DFT results

Q: What does vdW-DF-cx give for VPtSe₂Te₂ [P3̄m1, #164]?
A: The mean density of states in a window of roughly ±0.2 eV centred on EF is 0.545 states/eV per atom, the DOS spin polarization near EF is 63.83 % and the highest spin magnetic moment among all atomic sites is 1.338 μB.